crystal; symmetry; case; theory; result
hexagonal InRuLa; P-62m, hexagonal; (10-10) face, 6.4 Å thin film; r²SCAN; "avg. NN distance r_NN 2.592 angstrom; slab thickness d between the centres of the outermost atoms 5.181 angstrom; shortest nearest-neighbor distance 2.328 angstrom"
tetragonal AgDyTe2; P-421m, tetragonal; (001) face, 4.7 Å thin film; PBEsol; "avg. NN distance r_NN 2.907 angstrom; slab thickness d between the centres of the outermost atoms 3.114 angstrom; shortest nearest-neighbor distance 2.906 angstrom"
tetragonal GaRuSr; P4/nmm, tetragonal; (101) face, 15.1 Å thin film; r²SCAN; "avg. NN distance r_NN 2.657 angstrom; slab thickness d between the centres of the outermost atoms 14.23 angstrom; shortest nearest-neighbor distance 2.427 angstrom"
CaHf4Zn5; P4/mmm; (101) surface, 13.0 Å film; r²SCAN; "avg. NN distance r_NN 2.819 angstrom; slab thickness d between the centres of the outermost atoms 12.40 angstrom; shortest nearest-neighbor distance 2.715 angstrom"
ZrGe3; Cmcm; (001) surface, 11.5 Å film; r²SCAN; "avg. NN distance r_NN 2.569 angstrom; slab thickness d between the centres of the outermost atoms 9.864 angstrom; shortest nearest-neighbor distance 2.461 angstrom"
tetragonal Pd2ScLa; P4/mmm, tetragonal; (110) face, 4.8 Å thin film; r²SCAN; "avg. NN distance r_NN 2.700 angstrom; slab thickness d between the centres of the outermost atoms 2.848 angstrom; shortest nearest-neighbor distance 2.588 angstrom"
CoFeSrSi2; -; (100)-oriented film, ~12 Å thick, outermost Sr replaced by Ba; PBEsol; "avg. NN distance r_NN 2.409 angstrom; separation of the outermost nuclei along the surface normal 10.68 angstrom; minimum distance d_min from a substitution site to any atom in the rest of the slab 3.305 angstrom"
MoB; -; (100)-oriented film, ~8 Å thick, outermost Mo replaced by Fe; PBEsol; "avg. NN distance r_NN 2.005 angstrom; separation of the outermost nuclei along the surface normal 6.076 angstrom; minimum distance d_min from a substitution site to any atom in the rest of the slab 2.050 angstrom"
ScFeAl2; P4/mmm; (110) surface, 4.1 Å film; r²SCAN; "avg. NN distance r_NN 2.651 angstrom; slab thickness d between the centres of the outermost atoms 2.561 angstrom; shortest nearest-neighbor distance 2.545 angstrom"
Ta3Ni4; I4/mmm; (100) surface, 7.8 Å film; r²SCAN; "avg. NN distance r_NN 2.495 angstrom; slab thickness d between the centres of the outermost atoms 6.136 angstrom; shortest nearest-neighbor distance 2.447 angstrom"
monoclinic Rb2Te5; C2/m, monoclinic; (001) face, 10.2 Å thin film; HSE06; "avg. NN distance r_NN 3.059 angstrom; slab thickness d between the centres of the outermost atoms 8.270 angstrom; shortest nearest-neighbor distance 2.787 angstrom"
monoclinic Ni2TiNa2S4; C2/m, monoclinic; (010) face, 3.5 Å thin film; PBEsol; "avg. NN distance r_NN 2.274 angstrom; slab thickness d between the centres of the outermost atoms 4.239 angstrom; shortest nearest-neighbor distance 2.121 angstrom"